With r²SCAN, we obtain for MgPdPt2B (P4/mmm) a nearest neighbours (Pt–B) of 2.07 Å, a nearest neighbours (Pd–B) of 2.13 Å and a nearest neighbours (Mg–Pd) of 2.92 Å. Calculations on Sr3Mg2Bi4 (C2/m) with r2SCAN+rVV10 yield a mean interband ε2 from 800 to 2500 nm of 12.